Simulation summary

Crystal & Space group & Method & Remark & Result \\
\hline
Y$_{5}$Ge & C2/m, #12 & r2SCAN meta-GGA & - & volume 31.7 Å^3/atom \\
CoNi$_{3}$Cu$_{2}$ & P2/m, #10 & DFT (PBEsol) & - & polycrystalline P-wave velocity 5.895 km s⁻¹; polycrystalline transverse sound velocity 3.063 km s⁻¹; elastic-constant Debye temperature T$_{D}$ 463.6 K \\
CoIrNi2Cu8 & I4/mmm & AM05 & doubtful: it includes the strain energy of another functional's geometry & formation energy referenced to the P4/mmm phases of IrNiCu$_{4}$ and CoNiCu$_{4}$ -14.50 meV per atom \\
BaMgPt$_{2}$O$_{6}$ & Amm2, #38 & DFT-LDA & doubtful: it includes the strain energy of another functional's geometry & E$_{form}$ -1.75 eV/atom \\